Simulation summary

| Compound | System | Method | Remark | Result |
|---|---|---|---|---|
| dissociative electron ionisation of isolated WCl5(NH2) (products: WCl5, NH2⁺, 2 e⁻) | - | PBE0-D3(BJ)//ωB97X-D3(BJ) | not checked against measurements | thermochemical threshold E_th(0 K) 13.35 eV |
| gaseous CrOBr | name: bromooxochromium | ωB97M-V//ωB97X-D3(BJ) | - | change in anion energy upon geometry optimization from the neutral structure -0.23 eV |